{"formula": "ZrTiFe2Ir2Ga2", "sg": "P-4m2", "xc": "DFT-r2SCAN", "theoretical bandgap energy [eV]": 0.19}
{"formula": "C3H3BrN2O3", "sg": "P2_1/m", "xc": "r2SCAN+rVV10", "E_f [eV atom⁻¹]": -0.12}
{"formula": "ScHf2Mg2", "sg": "I4/mmm", "xc": "DFT-r2SCAN", "atomic volume [A^3/atom]": 22.2}
{"formula": "BiLi9Sb2", "sg": "Immm", "case": "+1.5% biaxial strain in the (001) plane", "xc": "DFT (LDA)", "theoretical bandgap energy [eV]": 0.56}